Simulation summary

formula, space group, method, result
CaYPtCu, No. 38, r2SCAN meta-GGA, states at the Fermi level per eV per atom of its element (Ca 3d) 0.52; states at the Fermi level per eV per atom of its element (Y 4d) 1.09; states at the Fermi level per eV per atom of its element (Pt 5d) 0.16; states at the Fermi level per eV per atom of its element (Cu 3d) 0.079
BaPd2Au, No. 166, r2SCAN meta-GGA, states at the Fermi level per eV per atom of its element (Ba 5d) 0.25; states at the Fermi level per eV per atom of its element (Pd 4d) 0.16; states at the Fermi level per eV per atom of its element (Au 5d) 0.064
Ba2Cu4Zn5, No. 12, r2SCAN meta-GGA, states at the Fermi level per eV per atom of its element (Ba 5d) 0.85; states at the Fermi level per eV per atom of its element (Cu 3d) 0.080; states at the Fermi level per eV per atom of its element (Zn 3d) 0.006
NaNi4S2, Cmmm, r2SCAN meta-GGA, states at the Fermi level per eV per atom of its element (Ni 3d) 0.57; states at the Fermi level per eV per atom of its element (S 3p) 0.30
LaTi4Se8, No. 166, r2SCAN meta-GGA, states at the Fermi level per eV per atom of its element (La 5d) 0.14; states at the Fermi level per eV per atom of its element (La 4f) 0.065; states at the Fermi level per eV per atom of its element (Ti 3d) 1.45; states at the Fermi level per eV per atom of its element (Se 4p) 0.089
NbIrZn, No. 63, r2SCAN meta-GGA, states at the Fermi level per eV per atom of its element (Nb 4d) 0.74; states at the Fermi level per eV per atom of its element (Ir 5d) 0.34; states at the Fermi level per eV per atom of its element (Zn 3d) 0.011
LuCoIr2B2, No. 65, r2SCAN meta-GGA, states at the Fermi level per eV per atom of its element (Lu 5d) 0.21; states at the Fermi level per eV per atom of its element (Lu 4f) 0.002; states at the Fermi level per eV per atom of its element (Co 3d) 0.49; states at the Fermi level per eV per atom of its element (Ir 5d) 0.24; states at the Fermi level per eV per atom of its element (B 2p) 0.11
CePuI4, Imma, r2SCAN+U, states at the Fermi level per eV per atom of its element (Ce 5d) 0.76; states at the Fermi level per eV per atom of its element (Ce 4f) 1.53; states at the Fermi level per eV per atom of its element (Pu 6d) 0.49; states at the Fermi level per eV per atom of its element (Pu 5f) 0.15; states at the Fermi level per eV per atom of its element (I 5p) 0.032